Simulation summary

When germanium–hydrogen bond scission in GeH₃-H on reaction with OH⁻ under aqueous conditions (3 additional explicit H₂O, etchant at 1 mol L⁻¹, associative reaction path) is calculated with LC-ωPBE-D3(BJ)/SMD//B3LYP-D4 (remark: this method missed its lab check; no saddle was found, so a constrained structure stands in for it), the G_rel(TS2) at 25 °C (Ge–H bond rupture, isolated reactants = 0) is 124.5 kJ/mol.

When an interstitial H atom (Hᵢ) in 2H-tungsten(IV) sulfide (space group P6₃/mmc, #194) (2H polytype, at the measured lattice, charge -1, Cs symmetry, local vibrational mode: the highest of 4, mainly a stretch of S-H) is calculated with r²SCAN, the fraction of the mode's kinetic energy localized on the defect's H atom is 0.98 and the tilt of the defect H atom's oscillation direction away from the c-axis is 50 degrees.

We ran HSE06 on O adsorbed on free-standing monolayer 1T-SnS₂ (remark: the same atoms are lower as another defect; not checked against measurements) and found that its binding energy of the free neutral atom to the sheet (positive if bound) is 3.29 eV.

When Na at the In position (NaIn) in IGZO (space group R3m, #160) (ordered approximant, -2 charged defect, excl. free-carrier scattering, directional avg.) is calculated with PBEsol (partly with r2SCAN force constants) + T-matrix and Boltzmann transport (remark: the same calculation in r2SCAN missed its lab check on dopants that give free carriers; the defect's scattering is probably a little low; the change in the bonds probably reaches beyond the atoms calculated; the real, disordered material conducts heat much less well), the defect concentration for a 10% reduction in lattice thermal conductivity at 300 K is 6.1e+19 per cm³ and the defect concentration for a 50% reduction in lattice thermal conductivity at 300 K is 9.4e+20 per cm³.

When the dissociation of WCl₃Br₂ into WCl₃Br and Br in the gas phase is calculated with PBE0-D3(BJ)//ωB97X-D3(BJ) (remark: not checked against measurements), the bond dissociation energy at 0 K is 2.14 eV.

When aniline adsorbed on Ru(0001)-(2×2)-O (0.25 ML, hcp sites) (1.01 nm² supercell, gas pressure 10 Pa) is calculated with transition-state theory on rev-vdW-DF2//r2SCAN+rVV10 (remark: not checked against measurements), the lg θ_eq for molecular adsorption at 250 °C, with no reactions considered is -0.2.

We ran PBE0-D3(BJ) on the gas-phase reaction WCl2(NH2)4 → WCl(NH2)4 + Cl and found that its ΔH_diss(298 K) of the bond is 241.1 kJ/mol and its ΔS of reaction at T = 298 K and p = 1 bar is 151 J/(mol K).

We ran r2SCAN+rVV10 on individual Ag atom on a free-standing graphene membrane with one C vacancy, its 3 undercoordinated neighbours replaced by N (remark: this method missed its lab check) and found that its binding strength at the deepest site, measured from the isolated atom (positive if bound) is 2.28 eV, its saddle-point energy for passing through, measured from the free-atom limit is 2.19 eV, its energy at the most stable site relative to bulk Ag is 0.89 eV, its transition-state energy for passing through the sheet, relative to bulk Ag is 5.36 eV, its ΔE_min (ref. adatom on pristine sheet) is -2.00 eV and its relative energy of the pass-through transition state (zero: adatom on pristine sheet) is 2.47 eV.